At the TPSS level, the (001) face of orthorhombic Cd3SSe2 [Immm] (5.9 Å slab) shows an E_vac − E_F of 4.94 eV.